| crystal | symmetry | system | functional | density of states N(E) averaged over approximately EF ± 0.2 eV [states/eV per atom] | spin polarization near the Fermi level [%] | maximum local spin moment [Bohr magnetons] |
|---|---|---|---|---|---|---|
| Fe2Mn3Ni | C2/m | on the lattice of Fe2Pd3Ni | WC | 1.571 | -18.43 | 3.258 |